Calculated properties

| Compound | Space group | Method | Theoretical band gap [eV] |
|---|---|---|---|
| ZrVSi | P4/nmm | r2SCAN meta-GGA | 0.00 |